Simulation summary

HSE06 run on trigonal PtGe₂Te₂I₄ in P3̄m1 finished: calculated Eg (direct) = 1.04 eV, calculated fundamental gap including spin–orbit effects = 0.72 eV
r²SCAN run on monoclinic Ac₂La₆O₁₀NF in P2/m, NM calculation finished: mean atomic volume = 17.1 Å3/atom
HSE06 run on Li4TiSe4 in Pnma finished: calculated band gap Eg = 3.08 eV
r²SCAN run on V4GaSiC2 in P-6m2, neutral C vacancy, C-rich finished: energy of formation = 2.37 eV